Calculations on a (11-20)-oriented surface of ordered InP$_{0.25}$As$_{0.25}$Sb$_{0.5}$ [P3m1, #156] (4.4 Å film) with r2SCAN meta-GGA yield an ionization potential (IP) of 5.41 eV. With r2SCAN+D3(BJ), we obtain for a sheet of MgAl2Se4 [R-3m] (1 layer) an ionization potential (IP) of 5.17 eV. Calculations on the (110) surface of Cs2SrZn2Se4 [C2/m] (12.2 Å film) with DFT (PBEsol) yield an ionization potential (IP) of 5.01 eV. Calculations on a (11-20)-oriented surface of SrPb$_2$Te$_3$ [P-3m1, #164] (6.9 Å film) with HLE16 yield an ionization potential (IP) of 5.04 eV. Calculations on a sheet of SnSSe [C2/m, #12] (1 layer) with r2SCAN+D3(BJ) yield an ionization potential (IP) of 6.48 eV. With HSE06 hybrid DFT, we obtain for a (010)-oriented surface of ordered Cd$_{0.2}$Zn$_{0.8}$Se$_{0.8}$Te$_{0.2}$ [Imm2, #44] (8.2 Å film) an ionization potential (IP) of 5.53 eV. With r2SCAN+rVV10, we obtain for a sheet of MnS$_6$F$_2$ [C2/m, #12] (2 layers) (remark: not the ground state) an ionization potential (IP) of 5.51 eV. With HISS+SOC, we obtain for a (11-20)-oriented surface of Cs$_2$SiH$_6$ [P-3m1, #164] (8.6 Å film) an ionization potential (IP) of 4.77 eV. Calculations on the (100) surface of Pb2Sn2S3Te [P-1] (20.7 Å film) with DFT (PBEsol) (remark: doubtful: the cells may differ in a second way, such as a distortion that only some of them made, so their differences needn't come from the stated change) yield an ionization potential (IP) of 4.61 eV. With HSE06 hybrid DFT, we obtain for a (100)-oriented surface of InAl$_2$NP$_2$ [I-4m2, #119] (7.5 Å film) an ionization potential (IP) of 5.22 eV. With TASK, we obtain for a (010)-oriented surface of ordered Ga$_{0.5}$Al$_{0.5}$N [Pna2$_1$, #33] (12.6 Å film) an ionization potential (IP) of 5.90 eV. Calculations on a (11-20)-oriented surface of ScAgTe$_2$ [R3m, #160] (8.4 Å film) with DFT-LDA yield an ionization potential (IP) of 5.57 eV. Calculations on a (110)-oriented surface of BaSrAgBi [F-43m, #216] (5.7 Å film) with r2SCAN+SOC yield an ionization potential (IP) of 2.77 eV. Calculations on a (110)-oriented surface of YMoN$_3$ [P2$_1$/m, #11] (6.0 Å film) with HSE06 hybrid DFT yield an ionization potential (IP) of 6.10 eV. With r2SCAN meta-GGA, we obtain for a (010)-oriented surface of Cs$_2$OsO$_2$F$_4$ [C2/m, #12] (6.3 Å film) an ionization potential (IP) of 4.96 eV. Calculations on a (110)-oriented surface of antifluorite magnesium germanide (6.7 Å film) with r2SCAN meta-GGA yield an ionization potential (IP) of 4.11 eV. With HSE06 hybrid DFT, we obtain for the (001) surface of K2HgTe2 [C2/m] (8.4 Å film) an ionization potential (IP) of 4.52 eV. Calculations on a (100)-oriented surface of K$_4$AgCl$_5$ [I4, #79] (9.5 Å film) with r2SCAN+D4 yield an ionization potential (IP) of 5.40 eV. With HSE06 hybrid DFT, we obtain for a (11-20)-oriented surface of ordered LaAs$_{0.5}$Sb$_{0.5}$ [P6$_3$/mmc, #194] (8.8 Å film) an ionization potential (IP) of 3.57 eV. Calculations on a (100)-oriented surface of Cd$_3$Zn$_3$S$_4$Se$_2$ [C2, #5] (12.1 Å film) with DFT (PBEsol) yield an ionization potential (IP) of 5.89 eV. With HSE06 hybrid DFT, we obtain for a (010)-oriented surface of KLiO [Cmce, #64] (9.5 Å film) an ionization potential (IP) of 4.64 eV. Calculations on a (100)-oriented surface of Ag$_2$GeSSe$_2$ [Cmc2$_1$, #36] (18.2 Å film) with vdW-DF3-opt2 yield an ionization potential (IP) of 5.53 eV. Calculations on a (11-20)-oriented surface of ordered SrAuP$_{0.5}$As$_{0.5}$ [P-6m2, #187] (11.0 Å film) with sX-LDA yield an ionization potential (IP) of 4.07 eV. With HSE06 hybrid DFT, we obtain for a (10-11) film of silica (about 14 Å thick, with S for the outermost O) an ionization potential (IP) of 7.25 eV.